DFT results

Calculations on an As-vacancy complex in c-silicon (charge 0, spin 1/2, about Cs symmetry, nucleus: Si with 4 Si at 2.35 to 2.36 Å, 3.83 Å from the atom with the most spin, mean of 2 alike) with HSE06 (remark: the isotropic part lacks core polarization) yield an eigenvalue of A(²⁹Si) closest to zero of -23.2 MHz, a ²⁹Si principal hyperfine coupling constant (intermediate in magnitude) of -24.1 MHz and a ²⁹Si principal hyperfine coupling constant of largest magnitude of -38.0 MHz.